TASK run on near-interfacial V_O defect with one N atom added, a-Al2O3 on a-InGaZn4O7, 1.9 Å from interface 1 on the amorphous Al2O3 side (remark: one site in one model; the same calculation in HSE06 missed its lab check) finished: transition level above valence band of amorphous InGaZn4O7 (0/-1) = 1.46 eV